DFT results

diamond-cubic Ge, As-C pair (As_Ge–C_Ge); hybrid DFT (HSE06) (remark: shallow levels aren't counted); upper limit of the stable charge-state range 1 e; lowest stable charge state q_min -1 e
BaNi2Ga (R-3m), (0001) surface, ending in half a plane of Ba over Ni; DFT (r2SCAN); half the trace of the surface stress tensor (tensile positive) 0.6 N/m
YSc2 (C2/m), (100) surface, ending in Y over Sc; DFT (r2SCAN); E_vac − E_F 2.95 eV
Ti2SnO6 (P-31m), Sn vacancy, in the growth that favours it most; r2SCAN with HSE06 band edges (remark: further charges may be stable); energy of defect formation with the Fermi level at the gap centre 4.49 eV